DFT results

crystal & system & method & remark & Br–Si bond length [Å] & r(Br_ads–Ir_surf) [Å] & height z (z = 0 at the top heavy atom of the adsorbate-free surface) [Å] \\
\hline
pristine Ir(111) & Br atom (bonded to Si, and to Ir of the surface; one of 3 alike) of intact adsorbed SiBr4, at a coverage of 0.98/nm² & r²SCAN+rVV10 & at best metastable, as a reacted form is lower & 2.52 & 2.52 & 2.6 \\